{"compound": "Pmmn Cu3Al(100) on Pmc21 AlGaN2(010) [wurtzite (10-10)], fit 3", "method": "r²SCAN+rVV10 with HSE06 band edges", "remark": "this method failed a lab check: a barrier's change between two metals on one substrate", "electron barrier height [eV]": 2.00, "hole barrier height [eV]": 2.39}
{"compound": "tetragonal lithium hydroxide (001) contacted by cubic gold(111)", "method": "r²SCAN+rVV10 with HSE06 band edges", "remark": "this method failed a lab check: a barrier's change between two metals on one substrate", "electron barrier height [eV]": 4.49, "hole barrier height [eV]": 1.70}
{"compound": "osmium contact on In₂AsP(110)", "method": "r²SCAN with HSE06 band edges", "remark": "this method failed a lab check: a barrier's change between two contacts on one III–V crystal; this method failed a lab check: a barrier's change between two nitrides or other such compounds on Si or Ge", "electron barrier height [eV]": -0.457, "hole barrier height [eV]": 1.21}
{"compound": "monolayer ZrSe2 on VS2", "method": "r²SCAN+rVV10 with HSE06 band edges", "remark": "this method failed a lab check: a barrier's change between two contacts, against spectra", "electron barrier height [eV]": 0.600, "hole barrier height [eV]": 0.442}
{"compound": "cubic magnesium oxide (100) contacted by cubic trivanadium silicide (100)", "method": "r²SCAN+rVV10 with HSE06 band edges", "remark": "this method failed a lab check: a barrier's change between two metals on one substrate", "electron barrier height [eV]": 2.58, "hole barrier height [eV]": 4.12}
{"compound": "I4/mmm Gd2BiO2(001) on Fm-3m CaS(100), fit 2", "method": "r²SCAN+rVV10 with HSE06 band edges", "remark": "this method failed a lab check: a barrier's change between two metals on one substrate; 4f levels left out", "electron barrier height [eV]": 2.31, "hole barrier height [eV]": 1.08}
{"compound": "calcium monosilicide contact on Cd₂SeTe(001)", "method": "r²SCAN with HSE06 band edges", "remark": "this method failed a lab check: a barrier's change between two contacts on one III–V crystal; this method failed a lab check: a barrier's change between two nitrides or other such compounds on Si or Ge", "electron barrier height [eV]": -0.407, "hole barrier height [eV]": 1.50}
{"compound": "palladium contact on Ga₂AsSb(110)", "method": "r²SCAN with HSE06 band edges", "remark": "this method failed a lab check: a barrier's change between two contacts on one III–V crystal; this method failed a lab check: a barrier's change between two nitrides or other such compounds on Si or Ge", "electron barrier height [eV]": 0.245, "hole barrier height [eV]": 0.167}